## monoclinic AuAsTe [C2/c]
r²SCAN+rVV10 results
theoretical density: 8.88 g/cm3
formation energy ΔEcp relative to the most competing phases: 3 meV per atom
E_coh: 3.18 eV atom⁻¹